4H-SiC, Cr-for-Si substitution, Wyckoff 2b site, 4-fold coordinated by C, mean neighbour distance 1.89 Å | DD-RSH-CAM | nearest-neighbour Cr–C distance, charge state 0: 1.94 Å | chromium displacement from the lattice site in the 0 charge state: 0.01 Å | nearest-neighbour Cr–C distance, charge state -1: 2.01 Å | chromium displacement from the lattice site in the -1 charge state: 0.04 Å | nearest-neighbour Cr–C distance, charge state -2: 2.04 Å | chromium displacement from the lattice site in the -2 charge state: 0.03 Å